- indium dangling bond with two P neighbours and one O neighbour plus an added F atom, near an Al₂O₃/InP(001) (In-terminated) interface, d = 0.4 Å into InP, measured from interface 1 (Al₂O₃ on the upper, cation-terminated (001) face of InP): HSE06 (remark: one site in one model; the site was built around H, so may be tight; a lower structure may be missing; the passivant also bonds to other atoms; not checked against measurements) binding energy (positive if bound) relative to interstitial F 9.1 Å into the InP, Fermi level at the CBM of InP 1.46 eV